formula, space group, functional, remark, result
SrBaO₄, "C2/m, no. 12", DFT (r2SCAN), without LO-TO splitting, highest zone-center phonon 913 cm⁻¹
Te₂O₂I₇F, "P1, no. 1", rVV10, -, shear modulus (Hill average) 4.07 GPa; Young's modulus (Hill average) 10.88 GPa; Poisson's ratio (Hill average) 0.336; longitudinal speed of sound in a polycrystal 1.910 km/s; transverse speed of sound in a polycrystal 0.950 km/s
TiZrSnC, "P-6m2, no. 187", DFT (r2SCAN), -, phonon-limited resistivity at 300 K 18.5 μΩ cm
Y₂In, "P6₃/mmc, no. 194", PET-OMat-S (machine-learned potential), without LO-TO splitting, highest zone-center phonon 159 cm⁻¹